DFT results

Task: estimate the HSE06 result for K5Na3O4 (Imm2).
Answer: mixing enthalpy with respect to P42/mnm K2O and P42/mnm Na2O 20.43 meV per atom

Task: estimate the r2SCAN result for Nb2NiSi2 (C2/m).
Answer: unit-cell parameter a 8.541 angstrom, b-axis lattice constant 5.038 angstrom, c 3.627 angstrom, density ρ 7.066 g cm⁻³, average nearest-neighbor distance ⟨dNN⟩ 2.415 angstrom and average distance between Nb and its 15 nearest neighbours 2.913 angstrom